Relaxed structures from a DFT study of Cd on Al's site at the Al core of the 30° Shockley partial in AlSb (F-43m)

They can include metastable forms and reference structures, such as a clean host or a free molecule. Learned potentials proposed many of the starting structures, and made any amorphous part.

The defect in the dipole's cell (Al287CdSb288, charge -1), relaxed in r2SCAN:
576
Lattice="23.3494 -21.4254 1.0394 22.1577 21.4254 -0.9375 0 0 17.4789" pbc="T T T"
Sb 13.613 10.249 -0.395
Al 16.155 11.134 -0.259
Al 31.293 11.139 -0.331
Sb 18.732 6.683 -0.209
Sb 26.31 6.667 -0.18
Al 21.262 7.563 -0.175
Al 28.823 7.557 -0.24
Sb 21.231 10.237 -0.189
Sb 28.788 10.23 -0.243
Al 23.756 11.123 -0.185
Sb 16.183 13.814 -0.229
Al 18.721 14.699 -0.154
Al 26.273 14.69 -0.18
Al 18.803 4.011 -0.138
Al 26.388 3.993 -0.12
Sb 23.756 13.798 -0.145
Sb 18.798 17.375 -0.061
Sb 26.301 17.366 -0.095
Al 24.003 0.43 0.038
Al 16.574 0.456 0.047
Al 21.332 18.282 -0.035
Sb 14.119 -0.488 0.136
Al 14.142 -3.169 0.299
Al 29.251 -3.13 0.265
Sb 31.918 -7.545 0.431
Sb 34.515 -3.929 0.352
Al 11.684 -6.868 0.5
Al 34.461 -6.592 0.506
Sb 11.712 -4.238 0.508
Sb 9.135 -7.63 0.642
Al 6.645 -3.148 0.773
Al 37.02 -3.078 0.892
Sb 6.698 -0.455 0.933
Al 4.249 0.489 1.045
Sb 44.9 -0.462 1.166
Al 42.396 0.442 1.233
Sb 4.609 3.145 1.32
Sb 37.177 -0.41 1.366
Al 7.177 4.018 1.394
Sb 7.239 6.696 1.495
Al 37.584 4.089 1.614
Sb 37.623 6.75 1.654
Al 9.79 7.559 1.702
Sb 12.441 3.075 1.826
Sb 35.081 3.282 1.807
Al 32.585 7.618 1.803
Sb 32.566 10.28 1.83
Al 12.346 11.188 1.762
Sb 14.913 6.681 1.87
Sb 30.09 6.685 1.936
Sb 17.431 10.246 1.939
Sb 10.438 -0.668 1.997
Al 14.97 4.006 1.953
Al 30.159 4.008 2.001
Sb 22.527 6.67 2.017
Al 17.45 7.57 1.961
Al 25.049 7.555 2.006
Sb 25.013 10.229 1.996
Al 19.964 11.13 1.994
Al 27.53 11.116 1.951
Sb 19.979 13.807 2.033
Sb 27.521 13.788 1.987
Sb 32.717 -0.372 2.078
Sb 20.078 3.113 2.069
Sb 27.654 3.104 2.066
Al 22.602 3.996 2.081
Al 22.506 14.698 2.05
Sb 22.564 17.374 2.143
Al 25.085 18.283 2.117
Sb 25.303 -0.46 2.217
Al 20.24 0.444 2.244
Al 27.82 0.428 2.175
Sb 17.731 -0.451 2.292
Al 12.822 0.45 2.253
Sb 20.397 -18.302 2.395
Al 22.914 -17.395 2.358
Sb 22.986 -14.72 2.441
Al 22.99 -6.688 2.449
Sb 22.923 -4.015 2.374
Al 17.876 -3.124 2.404
Al 25.447 -3.132 2.379
Al 17.974 -13.802 2.505
Al 25.512 -13.83 2.452
Sb 25.535 -11.157 2.482
Sb 17.977 -11.131 2.533
Al 28.066 -10.271 2.53
Al 20.493 -10.248 2.484
Sb 20.469 -7.575 2.466
Sb 28.056 -7.604 2.5
Al 15.42 -6.707 2.55
Sb 15.375 -4.032 2.499
Sb 30.483 -4.029 2.475
Al 30.576 -6.673 2.579
Al 10.4 -3.283 2.619
Cd 33.126 -3.096 2.603
Al 35.024 0.739 2.596
Sb 33.167 -11.172 2.691
Al 12.934 -10.29 2.674
Sb 12.92 -7.626 2.71
Sb 35.712 -7.545 2.745
Al 7.873 -6.755 2.841
Sb 7.887 -4.091 2.905
Al 38.26 -6.693 2.984
Al 8.163 0.461 3.002
Sb 38.321 -4.016 3.073
Al 40.879 -3.147 3.169
Sb 3.081 -0.459 3.238
Al 0.586 0.457 3.301
Sb 41.145 -0.476 3.397
Al 38.639 0.389 3.499
Sb 8.502 3.086 3.562
Sb 38.798 3.095 3.748
Al 11.079 3.917 3.943
Sb 11.075 6.619 3.917
Al 36.364 7.609 3.86
Al 33.863 4.178 4.004
Sb 33.826 6.82 3.996
Al 13.611 7.557 4.029
Sb 13.612 10.249 3.973
Al 31.308 11.139 4.036
Al 28.832 7.57 4.127
Sb 28.795 10.243 4.125
Al 16.151 11.14 4.112
Sb 16.174 13.822 4.143
Sb 16.257 3.111 4.178
Sb 31.412 3.127 4.184
Al 18.794 4 4.235
Al 26.39 3.994 4.245
Sb 18.725 6.675 4.161
Sb 26.319 6.67 4.187
Al 21.257 7.56 4.195
Sb 21.232 10.235 4.179
Al 23.757 11.125 4.184
Sb 23.768 13.803 4.222
Al 18.713 14.701 4.221
Al 26.288 14.698 4.189
Al 31.522 0.428 4.29
Sb 23.876 3.106 4.274
Sb 18.774 17.377 4.319
Sb 26.344 17.378 4.27
Al 21.308 18.28 4.339
Sb 21.537 -0.455 4.416
Sb 29.024 -0.467 4.404
Al 16.409 0.449 4.445
Al 24.044 0.434 4.394
Sb 24.164 -18.29 4.538
Al 19.138 -17.405 4.597
Al 26.7 -17.383 4.553
Sb 26.78 -14.708 4.641
Al 21.726 -13.826 4.635
Sb 24.253 -7.583 4.644
Sb 19.147 -4.02 4.585
Sb 26.7 -4.023 4.602
Al 21.658 -3.127 4.551
Al 29.23 -3.14 4.613
Sb 13.879 -0.469 4.563
Sb 19.21 -14.723 4.673
Al 29.32 -13.818 4.71
Sb 21.746 -11.148 4.667
Sb 29.361 -11.138 4.728
Al 16.718 -10.256 4.73
Al 24.27 -10.257 4.664
Sb 16.696 -7.586 4.719
Al 19.208 -6.692 4.653
Al 26.783 -6.696 4.668
Al 14.098 -3.139 4.673
Sb 14.213 -11.159 4.827
Al 31.902 -10.233 4.848
Sb 31.924 -7.543 4.783
Al 11.625 -6.696 4.877
Al 34.478 -6.622 4.93
Sb 11.591 -3.998 4.892
Sb 34.57 -3.957 4.884
Sb 9.13 -7.617 5.011
Al 6.71 -3.154 5.137
Sb 6.976 -0.471 5.242
Al 35.109 0.701 5.212
Al 37.095 -3.129 5.306
Al 4.446 0.457 5.376
Sb 44.819 -0.462 5.561
Al 42.317 0.445 5.637
Sb 37.426 -0.484 5.716
Sb 4.639 3.129 5.679
Al 7.195 4.006 5.744
Sb 7.249 6.687 5.852
Al 37.598 4.074 5.952
Sb 37.625 6.738 6.023
Sb 35.112 3.221 6.127
Al 9.795 7.554 6.065
Al 12.353 11.157 6.147
Sb 12.4 3.049 6.218
Sb 14.9 6.663 6.243
Al 32.578 7.63 6.207
Sb 32.564 10.289 6.215
Al 14.947 3.981 6.331
Al 30.143 4.022 6.344
Sb 30.082 6.696 6.311
Al 17.44 7.558 6.33
Sb 17.428 10.237 6.304
Al 27.529 11.111 6.322
Sb 32.95 -0.409 6.441
Sb 20.083 3.113 6.435
Sb 27.643 3.106 6.439
Al 22.606 3.996 6.448
Sb 22.53 6.67 6.384
Al 25.051 7.553 6.372
Sb 25.012 10.227 6.364
Al 19.963 11.124 6.361
Sb 19.984 13.801 6.398
Sb 27.516 13.782 6.362
Al 22.51 14.697 6.414
Sb 22.572 17.374 6.5
Al 25.093 18.288 6.47
Sb 17.761 -0.458 6.593
Sb 25.271 -0.462 6.611
Al 20.262 0.444 6.576
Al 27.777 0.429 6.57
Al 22.904 -17.39 6.732
Sb 20.382 -18.299 6.769
Sb 22.985 -14.713 6.813
Al 25.512 -13.813 6.823
Sb 20.465 -7.577 6.843
Al 22.985 -6.692 6.823
Sb 15.378 -4.038 6.84
Sb 22.909 -4.019 6.758
Sb 30.597 -3.984 6.83
Al 17.878 -3.129 6.758
Al 25.428 -3.134 6.762
Al 12.666 0.431 6.805
Al 17.973 -13.807 6.872
Sb 17.975 -11.135 6.908
Sb 25.548 -11.137 6.852
Al 20.491 -10.25 6.857
Al 28.083 -10.246 6.9
Sb 28.085 -7.568 6.867
Al 15.425 -6.712 6.905
Al 30.625 -6.664 6.942
Al 33.148 -3.059 6.901
Al 12.934 -10.293 7.01
Sb 12.923 -7.631 7.005
Sb 33.169 -11.178 7.057
Sb 35.728 -7.585 7.14
Al 7.868 -6.766 7.22
Al 10.374 -3.278 7.194
Sb 7.865 -4.105 7.311
Al 38.267 -6.704 7.374
Sb 38.344 -4.026 7.502
Sb 3.126 -0.452 7.53
Al 40.887 -3.138 7.568
Al 0.625 0.459 7.616
Al 8.003 0.488 7.557
Sb 10.37 -0.661 7.809
Sb 41.058 -0.458 7.823
Al 38.545 0.469 7.957
Sb 8.463 3.116 7.954
Sb 38.783 3.145 8.133
Al 36.359 7.611 8.226
Al 11.056 3.929 8.326
Al 33.867 4.049 8.34
Sb 11.066 6.627 8.291
Sb 33.85 6.724 8.351
Al 13.61 7.547 8.406
Sb 13.62 10.235 8.352
Al 31.292 11.14 8.409
Sb 16.278 3.111 8.543
Sb 31.39 3.129 8.527
Sb 18.732 6.682 8.528
Al 28.821 7.56 8.504
Sb 21.232 10.236 8.549
Sb 28.787 10.232 8.499
Al 16.16 11.126 8.484
Sb 16.193 13.805 8.516
Al 31.617 0.46 8.592
Sb 23.869 3.105 8.648
Al 18.802 4.01 8.6
Al 26.386 3.993 8.619
Sb 26.308 6.667 8.56
Al 21.261 7.562 8.563
Al 23.756 11.123 8.553
Sb 23.758 13.798 8.592
Al 18.729 14.695 8.589
Al 26.273 14.691 8.558
Sb 26.303 17.367 8.641
Sb 29.102 -0.453 8.738
Sb 18.81 17.371 8.688
Al 21.341 18.282 8.708
Sb 21.488 -0.454 8.799
Al 24.002 0.432 8.777
Al 16.574 0.455 8.786
Sb 24.174 -18.289 8.897
Al 26.71 -17.385 8.908
Al 21.639 -3.125 8.928
Sb 14.117 -0.488 8.875
Al 19.141 -17.397 8.975
Sb 19.21 -14.717 9.046
Sb 26.785 -14.709 9
Al 21.728 -13.821 9.006
Sb 21.753 -11.144 9.036
Al 24.278 -10.252 9.035
Sb 24.266 -7.576 9.012
Al 19.193 -6.69 9.025
Al 26.797 -6.688 9.037
Sb 19.126 -4.016 8.96
Sb 26.744 -4.013 8.954
Al 14.14 -3.169 9.038
Al 29.281 -3.122 8.981
Al 29.327 -13.829 9.072
Sb 29.362 -11.145 9.095
Al 16.704 -10.257 9.1
Sb 16.678 -7.584 9.093
Sb 14.188 -11.142 9.196
Al 31.903 -10.249 9.217
Sb 31.915 -7.556 9.161
Al 11.684 -6.868 9.239
Sb 11.71 -4.238 9.247
Sb 34.469 -3.911 9.179
Al 34.453 -6.614 9.272
Sb 9.134 -7.63 9.381
Al 6.646 -3.148 9.51
Al 37.03 -3.073 9.662
Sb 6.698 -0.455 9.671
Al 4.249 0.489 9.784
Sb 44.902 -0.461 9.907
Al 42.399 0.445 9.973
Sb 37.196 -0.408 10.108
Sb 4.609 3.145 10.059
Al 7.177 4.017 10.133
Sb 7.239 6.695 10.235
Al 37.576 4.073 10.354
Sb 37.617 6.737 10.394
Al 9.791 7.553 10.442
Sb 35.069 3.254 10.545
Al 32.584 7.615 10.541
Al 12.349 11.171 10.506
Sb 12.441 3.074 10.566
Sb 14.917 6.672 10.61
Sb 32.565 10.277 10.569
Sb 10.437 -0.669 10.737
Al 14.972 3.998 10.693
Al 30.161 3.996 10.737
Sb 30.092 6.676 10.674
Al 17.452 7.564 10.702
Al 25.047 7.556 10.745
Sb 17.436 10.24 10.68
Sb 25.012 10.23 10.735
Al 19.968 11.126 10.734
Al 27.528 11.12 10.69
Sb 27.52 13.791 10.726
Sb 32.739 -0.455 10.848
Sb 20.075 3.113 10.808
Sb 27.653 3.104 10.805
Al 22.598 3.998 10.82
Sb 22.525 6.671 10.756
Sb 19.986 13.802 10.774
Al 22.511 14.697 10.79
Al 27.819 0.429 10.915
Sb 22.575 17.373 10.882
Al 25.092 18.284 10.856
Sb 17.729 -0.451 11.031
Sb 25.303 -0.46 10.956
Al 12.821 0.448 10.993
Al 20.237 0.445 10.982
Sb 20.4 -18.298 11.135
Al 22.918 -17.39 11.098
Sb 22.929 -4.015 11.114
Al 17.871 -3.124 11.144
Al 25.456 -3.131 11.12
Sb 22.991 -14.714 11.18
Al 17.969 -13.808 11.244
Al 25.518 -13.821 11.191
Sb 25.547 -11.144 11.222
Al 20.492 -10.25 11.223
Sb 20.47 -7.576 11.205
Sb 28.075 -7.578 11.24
Al 22.991 -6.688 11.188
Sb 15.371 -4.033 11.239
Sb 30.566 -4.007 11.22
Sb 17.975 -11.137 11.272
Al 28.081 -10.255 11.27
Al 15.418 -6.708 11.289
Al 30.612 -6.683 11.323
Al 33.099 -3.079 11.283
Sb 33.168 -11.177 11.431
Al 12.933 -10.292 11.413
Sb 12.919 -7.628 11.449
Al 10.399 -3.283 11.359
Al 35.053 0.713 11.36
Sb 35.721 -7.559 11.49
Al 7.873 -6.754 11.58
Sb 7.886 -4.09 11.645
Al 38.27 -6.702 11.726
Al 8.163 0.46 11.741
Sb 38.332 -4.023 11.822
Al 40.892 -3.146 11.914
Sb 3.083 -0.459 11.977
Al 0.589 0.459 12.041
Sb 41.151 -0.475 12.139
Al 38.649 0.394 12.246
Sb 8.501 3.085 12.302
Sb 38.8 3.098 12.49
Al 36.363 7.606 12.599
Al 11.079 3.914 12.683
Al 33.866 4.173 12.742
Sb 11.075 6.617 12.658
Sb 33.825 6.815 12.733
Sb 13.62 10.236 12.709
Al 13.614 7.547 12.768
Al 31.307 11.139 12.773
Sb 16.257 3.11 12.92
Sb 31.422 3.104 12.911
Sb 18.726 6.673 12.903
Sb 26.317 6.671 12.925
Al 21.257 7.559 12.936
Al 28.829 7.573 12.859
Sb 21.233 10.234 12.921
Sb 28.794 10.245 12.861
Al 16.156 11.135 12.851
Al 23.758 11.125 12.925
Sb 16.18 13.817 12.884
Al 26.289 14.699 12.93
Sb 23.873 3.107 13.011
Al 18.793 3.999 12.976
Al 26.387 3.994 12.984
Sb 23.769 13.803 12.963
Al 18.719 14.697 12.959
Sb 26.346 17.379 13.012
Sb 29.019 -0.463 13.148
Al 24.04 0.436 13.132
Al 31.524 0.402 13.064
Sb 18.791 17.373 13.054
Al 21.32 18.281 13.076
Sb 21.534 -0.455 13.154
Al 16.408 0.447 13.185
Sb 24.165 -18.288 13.277
Al 19.142 -17.402 13.337
Al 26.701 -17.382 13.292
Sb 19.144 -4.021 13.322
Sb 26.732 -4.021 13.329
Al 21.654 -3.127 13.286
Sb 13.878 -0.469 13.303
Sb 19.212 -14.721 13.412
Sb 26.781 -14.706 13.38
Al 21.729 -13.823 13.373
Al 29.321 -13.818 13.449
Sb 21.749 -11.145 13.405
Al 24.274 -10.254 13.403
Sb 24.259 -7.579 13.382
Al 19.206 -6.693 13.391
Al 26.791 -6.694 13.413
Al 14.096 -3.139 13.413
Al 29.266 -3.126 13.379
Sb 29.361 -11.136 13.469
Al 16.717 -10.257 13.468
Sb 16.695 -7.587 13.458
Sb 31.919 -7.552 13.535
Sb 34.484 -3.905 13.518
Sb 14.212 -11.162 13.566
Al 31.904 -10.244 13.591
Al 11.624 -6.696 13.616
Al 34.459 -6.611 13.639
Sb 11.589 -3.998 13.632
Sb 9.129 -7.617 13.749
Al 6.712 -3.154 13.878
Al 37.068 -3.105 14.011
Sb 6.978 -0.471 13.982
Al 35.104 0.711 13.977
Al 4.447 0.457 14.116
Sb 44.822 -0.461 14.301
Al 42.321 0.448 14.38
Sb 4.639 3.129 14.419
Sb 37.426 -0.474 14.459
Al 7.195 4.007 14.483
Sb 7.249 6.688 14.591
Al 37.602 4.076 14.696
Sb 37.626 6.74 14.764
Al 9.796 7.555 14.805
Sb 35.112 3.233 14.872
Al 32.578 7.631 14.943
Al 12.352 11.165 14.865
Sb 12.4 3.049 14.959
Sb 14.9 6.662 14.985
Sb 30.081 6.698 15.037
Sb 17.429 10.236 15.046
Sb 32.563 10.29 14.951
Al 14.947 3.98 15.072
Al 30.14 4.025 15.065
Sb 22.53 6.67 15.125
Al 17.44 7.558 15.071
Al 25.052 7.553 15.111
Sb 25.013 10.227 15.104
Al 19.963 11.124 15.102
Al 27.53 11.111 15.061
Sb 19.984 13.8 15.139
Sb 27.516 13.782 15.102
Sb 32.95 -0.394 15.212
Sb 20.084 3.113 15.176
Sb 27.641 3.106 15.173
Al 22.606 3.996 15.189
Al 22.51 14.697 15.155
Sb 22.573 17.374 15.241
Al 25.094 18.288 15.212
Sb 17.761 -0.457 15.333
Sb 25.266 -0.463 15.345
Al 20.262 0.444 15.315
Al 27.771 0.429 15.322
Sb 20.384 -18.297 15.509
Al 22.906 -17.389 15.472
Sb 22.912 -4.019 15.485
Al 17.878 -3.129 15.497
Al 25.431 -3.134 15.488
Al 12.665 0.431 15.546
Sb 22.986 -14.712 15.552
Al 17.974 -13.805 15.612
Al 25.513 -13.812 15.563
Sb 17.975 -11.134 15.646
Sb 25.548 -11.136 15.592
Al 20.491 -10.25 15.596
Al 28.083 -10.245 15.644
Sb 20.465 -7.577 15.58
Sb 28.085 -7.566 15.612
Al 15.425 -6.711 15.644
Al 22.985 -6.691 15.561
Sb 15.378 -4.038 15.579
Sb 30.598 -3.979 15.595
Al 33.149 -3.05 15.642
Al 12.933 -10.292 15.748
Sb 12.923 -7.63 15.743
Al 30.625 -6.66 15.698
Sb 33.169 -11.177 15.8
Sb 35.721 -7.576 15.851
Al 10.374 -3.278 15.935
Al 7.868 -6.767 15.96
Al 38.261 -6.695 16.102
Sb 7.865 -4.106 16.053
Sb 38.337 -4.016 16.207
Al 40.884 -3.138 16.285
Sb 3.127 -0.452 16.269
Al 8.003 0.489 16.298
Al 0.626 0.459 16.356
Sb 10.37 -0.661 16.551
Sb 41.057 -0.459 16.56
Al 38.544 0.465 16.713
Sb 8.463 3.117 16.693
Sb 38.785 3.144 16.875
Sb 11.066 6.63 17.031
Al 36.361 7.617 16.966
Al 11.056 3.932 17.065
Al 33.864 4.061 17.087
Sb 33.851 6.734 17.089
Al 13.607 7.559 17.142
Al 31.597 0.513 17.349
Sb 16.278 3.112 17.285
Sb 31.376 3.168 17.252
Sb 23.872 3.103 17.386
Sb 21.488 -0.454 17.537
Sb 29.097 -0.454 17.476
Sb 24.174 -18.29 17.637
Al 26.71 -17.386 17.647
Al 19.141 -17.397 17.715
Sb 26.785 -14.71 17.74
Al 21.727 -13.823 17.746
Sb 19.129 -4.015 17.696
Sb 26.718 -4.014 17.682
Al 21.643 -3.126 17.661
Sb 19.21 -14.717 17.785
Al 29.327 -13.829 17.811
Sb 21.751 -11.146 17.775
Sb 29.362 -11.146 17.836
Al 16.706 -10.254 17.839
Al 24.274 -10.254 17.774
Sb 16.679 -7.581 17.831
Sb 24.261 -7.579 17.75
Al 19.194 -6.689 17.764
Al 26.79 -6.689 17.78
Sb 14.19 -11.137 17.935
Al 31.901 -10.236 17.958
